r²SCAN+U gives Ca1 Co1 O8 P2 Sr1 in P-1 (at 600 K) a frequency below which phonons contribute 50% of κL in 100 nm grains of 54 cm-1 and a frequency below which phonons contribute 90% of κL in 100 nm grains of 243 cm-1.
r2SCAN predicts that niobium diphosphide in C2/m (remark: without LO-TO splitting) has a highest optical phonon frequency at Γ of 439 cm-1.
r2SCAN gives magnesium selenate in Pnma a single-axis rms displacement u_rms (Mg, 298 K) of 0.096 Å, a single-axis rms displacement u_rms (Se, 298 K) of 0.072 Å and a single-axis rms displacement u_rms (O, 298 K) of 0.096 Å.
r2SCAN gives Al3 B1 C3 in P6_3cm a theoretical Eg of the non-polar reference phase of 2.10 eV.
HSE06 + SOC predicts that electrons in SrP in P-62m has a S (600 K, doping 1e+18 cm⁻³) of -508 μV/K, a S (600 K, doping 1e+19 cm⁻³) of -314 μV/K, a S (600 K, doping 1e+20 cm⁻³) of -152 μV/K and a S (600 K, doping 1e+21 cm⁻³) of -88 μV/K.
r²SCAN + SOC gives holes in copper(I) phosphate in P-43m (remark: The undoped crystal's own electrons and holes change the coefficient by 10 μV/K or more up to 10²¹ per cm³ at 300 K, up to 10²¹ at 600 K and up to 10²¹ at 900 K, and the second set's often at heavier doping and lower temperature too. Those values, of which some even have their sign reversed, hang on the overlap, and on giving electrons and holes the same relaxation time. r2SCAN can close a real gap. HSE06 gives these bands a gap of 1.15 eV) a S (600 K, doping 1e+18 cm⁻³) of -3 μV/K, a S (600 K, doping 1e+19 cm⁻³) of -2 μV/K, a S (600 K, doping 1e+20 cm⁻³) of 3 μV/K and a S (600 K, doping 1e+21 cm⁻³) of 33 μV/K.
r2SCAN predicts that ε-NiIn has a maximum phonon frequency of 258 cm-1, a phonon band center of 154 cm-1, a Debye temp. (from avg. phonon frequency) of 295 K, a maximum phonon gap of 0 cm-1, a zero-point energy correction of 28.6 meV/atom and a gravimetric heat capacity at constant volume (298 K) of 0.273 J/(g K).
HSE06 + SOC gives TlNbOBr4 in C2 an intrinsic Seebeck coefficient at 900 K of 184 μV/K.